- KTlAg2Br6 (R3): r²SCAN+rVV10 first-neighbor distance r(Tl–Br) 2.78 Å, first-neighbor distance r(Ag–Br) 2.81 Å, first-neighbor distance r(K–Br) 3.14 Å
- SrCaGa2N2 (P4mm): r2SCAN interband ε2 at 0.5 eV 0.07, interband ε2 at 0.75 eV 3.4, interband ε2 at 1 eV 17, interband ε2 at 1.25 eV 13, interband ε2 at 1.5 eV 6.3, interband ε2 at 2 eV 5.7
- C11H10N2O2 (P21): r²SCAN+rVV10 energy separation ΔE to the next valence band 0.00 eV
- HfRh2Ag (P4/mmm): r2SCAN 5d-projected local density of states at the Fermi level per eV per hafnium atom 0.32, 4d-projected local density of states at the Fermi level per eV per rhodium atom 1.22, 4d-projected local density of states at the Fermi level per eV per silver atom 0.26
- Ba5Au3 (P63/mcm): r2SCAN calculated Eg 0.00 eV
- Mg2ZnIn (I4/mmm): r2SCAN worst-axis ρ0λ 8.67 ×10⁻¹⁶ Ω m²
- YRuGa4 (P21/m): r2SCAN CIELAB lightness 80, CIELAB a* (+ red, − green) 0.00, CIELAB b* 1, CIELAB chroma C* 1
- KYbAsS4 (P21/m): r²SCAN+rVV10 total magnetic moment per atom 0.00 μB/atom